crystal	case	method	remark	A(¹³C) principal value (smallest in magnitude) [MHz]	intermediate-magnitude principal value of the ¹³C hyperfine tensor [MHz]	largest-magnitude principal component of the carbon-13 HFC tensor [MHz]	core contribution to A_iso(¹³C) [MHz]
4H-SiC	V_Si defect, 4H polytype, charge -2, spin 1, on the quasi-cubic site of Si, about Cs symmetry, nucleus: C with 3 Si at 1.83 Å, with the most spin	HSE06	not fully relaxed	34.7	35.2	112	-29.4